Simulation summary

K6MnSe4 (P63mc), spins ferromagnetic; GGA-PBEsol; maximum local spin moment 4.150 μ_B
monoclinic MgCoMo2O8 (C2/m); r²SCAN; maximum local spin moment 2.700 μ_B